First-principles data

Formula  Symmetry  System  Theory  Remark  Result
AlHBr → AlH + Br (gas phase)  -  -  r2SCAN-D4//ωB97X-D3(BJ)  not checked against measurements  energy required to break the bond at T = 0 K 3.35 eV
subsurface interstitial O under the Ru/Si-terminated CsCl-type RuSi(110) surface  -  1.4 O atoms/nm², most stable site 2.15 to 4.3 Å deep  rev-vdW-DF2  -  O z-coordinate relative to the top atoms of the clean slab (positive towards vacuum) -3.04 angstrom; distance from the oxygen atom to its nearest silicon neighbor 1.78 angstrom; distance from the oxygen atom to its nearest ruthenium neighbor 2.02 angstrom; net charge on oxygen (Bader partitioning) -1.48 e
Ir  Fm-3m  interstitial N at the 1/2⟨110⟩ 60° dislocation, Burgers vector 1/2⟨110⟩, line along ⟨110⟩, glide plane (111), one defect per 8.1 Å of line  DFT (PBEsol)  -  N nearest-neighbour distance in bulk 1.89 angstrom; Löwdin partial charge of N in bulk material -0.59 e
4H-SiC  -  phosphorus-for-carbon substitution, 4H polytype, quasi-cubic (k) C site, charge +1, no free-carrier scattering, 1e20 defects/cm³  r2SCAN + T-matrix and Boltzmann transport  this method missed its lab check on dopants that give free carriers; the defect's scattering is probably a little low  mean phonon-defect scattering rate τ⁻¹ at 2 THz from the force-constant perturbation V_K alone 0.023 ns⁻¹; mean phonon-defect scattering rate τ⁻¹ at 3 THz from the force-constant perturbation V_K alone 0.13 ns⁻¹; mean phonon-defect scattering rate τ⁻¹ at 4 THz from the force-constant perturbation V_K alone 0.47 ns⁻¹; mean phonon-defect scattering rate τ⁻¹ at 6 THz from the force-constant perturbation V_K alone 3.6 ns⁻¹; mean phonon-defect scattering rate τ⁻¹ at 8 THz from the force-constant perturbation V_K alone 52 ns⁻¹; mean phonon-defect scattering rate τ⁻¹ at 12 THz from the force-constant perturbation V_K alone 56 ns⁻¹
the Al-terminated θ-CuAl2(110) / 4 atomic planes of rock-salt TiN(001) / Al-terminated θ-CuAl2(110) junction  -  listed from the bottom up, matched at 5:12:5 surface cells, strained by up to 2.8%, each crystal's close-packed rows turned from the last one's by 16° then 16°  LAK + Landauer transport  the same calculation in r2SCAN missed its lab check on sharp joins of pure metals; an idealized interface; may not be converged; a lower structure may exist  specific resistance (resistance × area) 3.19 fΩ m²; mean reflection coefficient for electrons 73.7 %; area-normalised Landauer conductance, G/A 0.2307 ×10¹⁵ S/m²
a-Al2O3 with F coverage of 7.2 nm⁻²  -  intact adsorbed ZrCl4, coverage 0.90 per nm²  r2SCAN on r2SCAN+rVV10 geometries  one small patch, and a learned potential made the glass; the surface is metastable, as it has a lower form; a bond of the surface opens  vacuum level with the adsorbate relative to that of the adsorbate-free surface 0.36 eV
monoclinic HfO2  P21/c  interstitial Co, net spin 0 μB at charge -1 and 1 μB at charge -2  HSE06 hybrid DFT  a lower electronic state was found; one charge is never the lowest (negative U); other motions may carry the capture; the carrier changes its orbital on the way; one vibration describes it poorly; the host also self-traps holes; from an extrapolated curve; such barriers missed their lab check, and real ones can be far lower  Marcus activation energy for hole capture by the defect in charge state -2 0.68 eV
bare Ru(0001)  -  reaction Ru(cymene)(chd) → C16H21Ru* + H* (by C-H scission; Ru(cymene)(chd) = (1,3-cyclohexadiene)(p-cymene)ruthenium), 1.01 nm² cell  RPBE//r2SCAN+rVV10  r2SCAN+rVV10 missed its lab check on barriers; a higher saddle may lie on the way; crowded by its periodic images  saddle-point energy relative to the isolated reactants 1.77 eV
chlorine-passivated Si0.5Ge0.5(100)-(2×1) surface with a single Cl on every dimer atom  -  reaction Cl* + B2H6 → H* + B2H5Cl, 1.22 nm² cell  r2SCAN+rVV10  one random arrangement of the alloy  length of the H-Si bond created by the reaction, measured in the product 1.49 angstrom
Ge-doped rocksalt Zn0.67Mg0.33O with Ge on 2.08% of cation sites and charge-compensating cation vacancies on 2.08%  -  stress-free, one quasi-random Zn30Mg16GeO48 cell  r2SCAN+rVV10  this method missed its lab check  E − E_wz -19.9 meV per formula unit
the gas-phase reaction AlBr3 → AlBr2 + Br  -  -  a collision-limit estimate on r2SCAN-D4//PBE0-D3(BJ) with Lindemann falloff  not checked against measurements  common logarithm of an upper bound to k in s⁻¹ at 300 °C, N2 bath gas at 100 Pa -22.6
P21/c HfO2 doped with 6.25% Ce on cation sites, the dopants filling adjacent cation planes in turn perpendicular to the b axis of the polar phase  -  stress-free, Hf30Ce2O64 cell  DFT-LDA  -  shortest lattice parameter of the pseudocubic cell 5.079 angstrom; intermediate pseudo-cubic cell parameter 5.164 angstrom; longest pseudocubic axis 5.230 angstrom
gaseous pentaethoxotantalum (Ta(OEt)5)  -  Ta atom (bonded to 5 O), isolated molecule  RPBE ΔSCF on r2SCAN+rVV10 geometries  its lab check passed, but lacked some of these elements; less sure for a transition metal in a compound  Ta 4f7/2 XPS peak shift in binding energy, referenced to Ta with 5 bonded Cl neighbours in TaCl5 vapour -2.62 eV
Si2N2O  Cmc2_1  pair made of a hydrogen interstitial defect and an aluminum-for-silicon substitution, charge +1, spin 1/2, about C1 symmetry, nucleus: Al with 1 O at 1.68 Å and 3 N at 1.78 to 1.93 Å, part of the defect, 1.88 Å from the atom with the most spin  HSE06 hybrid DFT  the isotropic part lacks core polarization  isotropic hyperfine parameter a for ²⁷Al -23.1 MHz; axial hyperfine coupling constant b of ²⁷Al with A∥ = a + 2b 0.54 MHz
a regular O atom near the interface of amorphous Al2O3 on amorphous InGaZn4O7  -  2.6 Å into the amorphous InGaZn4O7 from interface 2, total charge +1, reaction: O-H → H on another O, sought towards the channel's middle  HSE06 hybrid DFT  one path at one site in one model; not checked against measurements  forward barrier height 0.93 eV; E_a,rev 0.86 eV; energy of the final state relative to the initial state 0.06 eV
amorphous In-Zn-O with In:Zn = 1:3  -  O atom (bonded to 4 Zn; 2.92 Å from the defect) at interstitial H (charge -1; as H on metal; nearest metals Zn at 1.7 Å, Zn at 1.7 Å, Zn at 2.5 Å, Zn at 2.7 Å and Zn at 2.8 Å)  r2SCAN meta-GGA  not checked against measurements; a learned potential made the glass; usually not the lowest form at this charge; without the cell's charged background, about 0.2 eV higher per unit of positive charge; with the core hole its sign may differ  ΔE_B(O 1s, initial state) with respect to the pristine-film O average -0.41 eV; O 1s binding energy shift in the initial-state approximation, relative to the same atom without the defect -0.34 eV